Computed values

Crystal & Case & Functional & Remark & Logarithm of the equilibrium constant (log_10 K) at 25 °C \\
\hline
aqueous-phase association [WO(C₂O₄)(OH)₂(H₂O)] + C₂H₂O₄ ⇌ [WO₂(C₂HO₄)(C₂H₂O₄)(OH)(H₂O)] & ligand, in any protonation state: oxalate & ωB97M-V/C-PCM//B3LYP-D4 with no outer waters & not checked against measurements, and ωB97M-V/SMD's mean absolute error on binding constants is 8.1 log units & -6.7 \\